Computed values

Formula & Symmetry & System & Method & Remark & Result \\
\hline
Hf2PdNiSi4 & Pm & - & r2SCAN & - & density of states N(E) averaged over approximately E_F ± 0.2 eV 0.476 states/eV per atom \\
TiSi3NbC5 & P3m1 & under uniaxial strain of +1% in the [0001] direction, other dimensions fixed & r2SCAN & - & density of states N(E) averaged over approximately E_F ± 0.2 eV 0.290 states/eV per atom; elastic strain energy 1.329 meV/atom; uniaxial normal stress (compression negative) 3.917 GPa \\
BaMoCl6 & R-3 & - & EV93 & - & density of states N(E) averaged over approximately E_F ± 0.2 eV 0.592 states/eV per atom; spin polarisation of the electronic states near the Fermi level 100 %; largest local magnetic moment (spin contribution) 1.733 μ_B \\
FeIr6Cu & P4/mmm & uniaxial strain ∥ [110]: -1.2% & HSE12s & - & density of states N(E) averaged over approximately E_F ± 0.2 eV 0.631 states/eV per atom; spin polarisation of the electronic states near the Fermi level -34.22 %; largest local magnetic moment (spin contribution) 3.817 μ_B \\
HfZrPt2Pd4 & P4/mmm & (110) biaxial strain, ε_∥ = +1.6%, ε_⊥ = 0 & PBEsol & doubtful: the average over energy may be far from the value at the Fermi level itself, and can even change the other way & density of states N(E) averaged over approximately E_F ± 0.2 eV 0.286 states/eV per atom \\
Zr3Pt2Si4 & C2/m & under biaxial strain of +1.5% in the (010) plane & HSE06 & - & density of states N(E) averaged over approximately E_F ± 0.2 eV 0.196 states/eV per atom \\
gadolinium dicarbide & C2/c & - & PBEsol & - & density of states N(E) averaged over approximately E_F ± 0.2 eV 0.316 states/eV per atom; spin polarisation of the electronic states near the Fermi level -22.64 %; Voigt–Reuss–Hill shear modulus 46.34 GPa; isotropic Young's modulus in the Voigt–Reuss–Hill (VRH) scheme 120.4 GPa; largest local magnetic moment (spin contribution) 6.836 μ_B; Voigt-Reuss-Hill Poisson ratio ν_VRH 0.299 \\
V2PtNi3 & P4/mmm & using the V2FeNi3 cell parameters & PBEsol & - & density of states N(E) averaged over approximately E_F ± 0.2 eV 1.083 states/eV per atom \\